Within G₀W₀@r2SCAN (with r2SCAN's spin-orbit coupling added), CdSbP [C2, No. 5] is found to have a calculated G0W0+SOC direct band gap of 1.14 eV and a calculated minimum direct gap minus fundamental gap from G0W0 with spin-orbit coupling of 0.43 eV.

Pb4Te3Se [P2/c, No. 13] was studied in G₀W₀@r2SCAN (with r2SCAN's spin-orbit coupling added), where its calculated G0W0+SOC direct band gap equals 0.31 eV and its calculated minimum direct gap minus fundamental gap from G0W0 with spin-orbit coupling equals 0.00 eV.

CdNa2SiO4 [I-42m, No. 121] was studied in G₀W₀@r2SCAN (with r2SCAN's spin-orbit coupling added), where its calculated G0W0+SOC direct band gap equals 5.58 eV and its calculated minimum direct gap minus fundamental gap from G0W0 with spin-orbit coupling equals 0.78 eV.

Within G₀W₀@r2SCAN (with r2SCAN's spin-orbit coupling added), SnZr3O8 [P1, No. 1] is found to have a calculated G0W0+SOC direct band gap of 5.53 eV and a calculated minimum direct gap minus fundamental gap from G0W0 with spin-orbit coupling of 0.02 eV.

Within G₀W₀@r2SCAN (with r2SCAN's spin-orbit coupling added), SrBa2TeO6 [C2/m, No. 12] is found to have a calculated G0W0+SOC direct band gap of 6.12 eV and a calculated minimum direct gap minus fundamental gap from G0W0 with spin-orbit coupling of 0.09 eV.

Sc4Al2O9 [P21/c] was studied in G₀W₀@r2SCAN, where its calculated G0W0+SOC direct band gap equals 7.28 eV and its calculated minimum direct gap minus fundamental gap from G0W0 with spin-orbit coupling equals 0.04 eV.

Within G₀W₀@r2SCAN (with r2SCAN's spin-orbit coupling added), Zn2Ge2As3P [C2, No. 5] is found to have a calculated G0W0+SOC direct band gap of 1.31 eV and a calculated minimum direct gap minus fundamental gap from G0W0 with spin-orbit coupling of 0.00 eV.

ScSeS [Pnma, No. 62] was studied in G₀W₀@r2SCAN (with r2SCAN's spin-orbit coupling added), where its calculated G0W0+SOC direct band gap equals 2.33 eV and its calculated minimum direct gap minus fundamental gap from G0W0 with spin-orbit coupling equals 0.13 eV.

Within G₀W₀@r2SCAN (with r2SCAN's spin-orbit coupling added), Zn2Ge2AsP3 [C2] is found to have a calculated G0W0+SOC direct band gap of 1.95 eV and a calculated minimum direct gap minus fundamental gap from G0W0 with spin-orbit coupling of 0.09 eV.

Within G₀W₀@r2SCAN, cubic scandium sesquioxide [Ia-3, No. 206] is found to have a calculated G0W0+SOC direct band gap of 6.48 eV and a calculated minimum direct gap minus fundamental gap from G0W0 with spin-orbit coupling of 0.00 eV.

NbTe4Br [C2/c, No. 15] was studied in G₀W₀@r2SCAN (with r2SCAN's spin-orbit coupling added), where its calculated G0W0+SOC direct band gap equals 0.76 eV and its calculated minimum direct gap minus fundamental gap from G0W0 with spin-orbit coupling equals 0.14 eV.

Within G₀W₀@r2SCAN (with r2SCAN's spin-orbit coupling added), disodium ditungstate [Cmc2_1, No. 36] is found to have a calculated G0W0+SOC direct band gap of 4.14 eV and a calculated minimum direct gap minus fundamental gap from G0W0 with spin-orbit coupling of 0.23 eV.

InKTe2 [I4/mcm, No. 140] was studied in G₀W₀@r2SCAN (with r2SCAN's spin-orbit coupling added), where its calculated G0W0+SOC direct band gap equals 2.40 eV and its calculated minimum direct gap minus fundamental gap from G0W0 with spin-orbit coupling equals 0.36 eV.

C6O3N6 [P2_1, No. 4] was studied in G₀W₀@r2SCAN, where its calculated G0W0+SOC direct band gap equals 5.48 eV and its calculated minimum direct gap minus fundamental gap from G0W0 with spin-orbit coupling equals 0.13 eV.

ZnBe3Te4 [P-43m] was studied in G₀W₀@r2SCAN (with r2SCAN's spin-orbit coupling added), where its calculated G0W0+SOC direct band gap equals 2.87 eV and its calculated minimum direct gap minus fundamental gap from G0W0 with spin-orbit coupling equals 0.00 eV.

Within G₀W₀@r2SCAN (with r2SCAN's spin-orbit coupling added), Zr2Sr3O7 [Cmcm, No. 63] is found to have a calculated G0W0+SOC direct band gap of 5.84 eV and a calculated minimum direct gap minus fundamental gap from G0W0 with spin-orbit coupling of 0.10 eV.

Within G₀W₀@r2SCAN (with r2SCAN's spin-orbit coupling added), SnHgAg2Se2S2 [C2, No. 5] is found to have a calculated G0W0+SOC direct band gap of 0.65 eV and a calculated minimum direct gap minus fundamental gap from G0W0 with spin-orbit coupling of 0.00 eV.

Ba3Sb2O6 [P-1, No. 2] was studied in G₀W₀@r2SCAN (with r2SCAN's spin-orbit coupling added), where its calculated G0W0+SOC direct band gap equals 4.73 eV and its calculated minimum direct gap minus fundamental gap from G0W0 with spin-orbit coupling equals 0.04 eV.

Within G₀W₀@r2SCAN (with r2SCAN's spin-orbit coupling added), Cd4HgTe5 [I-4, No. 82] is found to have a calculated G0W0+SOC direct band gap of 1.12 eV and a calculated minimum direct gap minus fundamental gap from G0W0 with spin-orbit coupling of 0.00 eV.

MgGa2SiN4 [I-42m] was studied in G₀W₀@r2SCAN (with r2SCAN's spin-orbit coupling added), where its calculated G0W0+SOC direct band gap equals 4.81 eV and its calculated minimum direct gap minus fundamental gap from G0W0 with spin-orbit coupling equals 0.20 eV.

hexagonal GaYO3 [P6_3cm, No. 185] was studied in G₀W₀@r2SCAN (with r2SCAN's spin-orbit coupling added), where its calculated G0W0+SOC direct band gap equals 5.36 eV and its calculated minimum direct gap minus fundamental gap from G0W0 with spin-orbit coupling equals 0.00 eV.

Within G₀W₀@r2SCAN (with r2SCAN's spin-orbit coupling added), SiAsS [P-1, No. 2] is found to have a calculated G0W0+SOC direct band gap of 2.76 eV and a calculated minimum direct gap minus fundamental gap from G0W0 with spin-orbit coupling of 0.39 eV.

HfSr6O8 [Fm-3m, No. 225] was studied in G₀W₀@r2SCAN (with r2SCAN's spin-orbit coupling added), where its calculated G0W0+SOC direct band gap equals 5.83 eV and its calculated minimum direct gap minus fundamental gap from G0W0 with spin-orbit coupling equals 0.00 eV.

In5Y3O12 [Ia-3d, No. 230] was studied in G₀W₀@r2SCAN (with r2SCAN's spin-orbit coupling added), where its calculated G0W0+SOC direct band gap equals 3.89 eV and its calculated minimum direct gap minus fundamental gap from G0W0 with spin-orbit coupling equals 0.00 eV.